Simulation summary

InSnTe2 in P4/mmm, (001)-plane biaxial strain: +0.5% by LDA => volume 29.8 Å³ per atom